Calculated properties

Task: estimate the r2SCAN with HSE06 band edges result for an O-site vacancy in K2Zr(BO3)2 (R-3m).
Answer: number of unpaired electrons (q = +2) 0.00, number of unpaired electrons (q = +1) 1, number of unpaired electrons (q = 0) 0.00 and number of unpaired electrons (q = -1) 1

Q: What does r2SCAN+rVV10 with HSE06 band edges give for Se on Br's site in InBr3 (R-3)?
A: The number of unpaired electrons (q = +3) is 0.00, the number of unpaired electrons (q = +1) is 0.00, the number of unpaired electrons (q = 0) is 1 and the number of unpaired electrons (q = -1) is 0.00.

Task: estimate the r2SCAN with HSE06 band edges result for C on N's site in Ca3HfZr2N6 (C2/m) (site 4i at 0.17 0 0.06) (remark: further charges may be stable).
Answer: number of unpaired electrons (q = +3) 0.00, number of unpaired electrons (q = +1) 2, number of unpaired electrons (q = 0) 1 and number of unpaired electrons (q = -1) 0.00

Q: What does r2SCAN+rVV10 with HSE06 band edges give for As on S's site in BS2 (P21/c) (site 4e at 0.39 0.74 0.78)?
A: The number of unpaired electrons (q = +1) is 0.00, the number of unpaired electrons (q = 0) is 1 and the number of unpaired electrons (q = -1) is 0.00.

Task: estimate the r2SCAN with HSE06 band edges result for a Ta-site vacancy in LaTa3O9 (Pnma) (Wyckoff position 4a (0, 0, 0)).
Answer: number of unpaired electrons (q = +3) 0.00, number of unpaired electrons (q = +2) 1, number of unpaired electrons (q = +1) 0.00, number of unpaired electrons (q = 0) 1, number of unpaired electrons (q = -1) 0.00 and number of unpaired electrons (q = -5) 0.00

Q: What does r2SCAN with HSE06 band edges give for a Mg-site vacancy in majindeite (Mg2Mo3O8) (on the 2b lattice site, (x, y, z) = (1/3, 2/3, 0))?
A: The number of unpaired electrons (q = -1) is 1 and the number of unpaired electrons (q = -2) is 0.00.

Q: What does r2SCAN with HSE06 band edges give for a Ba substitutional on Rb in CsRb2CdH5 (I4/mcm) (remark: further charges may be stable)?
A: The number of unpaired electrons (q = +1) is 0.00 and the number of unpaired electrons (q = 0) is 1.

Task: estimate the r2SCAN with HSE06 band edges result for a Cu substitutional on Li in Li4SeO5 (C2/c) (Wyckoff site 8f, x = 0.11, y = 0.17, z = 0.44) (remark: further charges may be stable).
Answer: number of unpaired electrons (q = +2) 0.00, number of unpaired electrons (q = +1) 1, number of unpaired electrons (q = 0) 0.00 and number of unpaired electrons (q = -2) 0.00

Task: estimate the r2SCAN+rVV10 with HSE06 band edges result for a Co substitutional on Sn in SnTe (Pnma).
Answer: number of unpaired electrons (q = 0) 3 and number of unpaired electrons (q = -1) 2

Task: estimate the r2SCAN+rVV10 with HSE06 band edges result for a Ba substitutional on Rb in Rb2CuTaSe4 (Fddd) (remark: further charges may be stable).
Answer: number of unpaired electrons (q = +1) 0.00 and number of unpaired electrons (q = 0) 1

Task: estimate the r2SCAN with HSE06 band edges result for a Li substitutional on Mg in AgMg2GaS4 (I-42m) (remark: further charges may be stable).
Answer: number of unpaired electrons (q = 0) 1 and number of unpaired electrons (q = -1) 0.00

Task: estimate the r2SCAN+rVV10 with HSE06 band edges result for the Ag self-interstitial in K3Ag3As2 (R-3m).
Answer: number of unpaired electrons (q = +1) 0.00 and number of unpaired electrons (q = 0) 1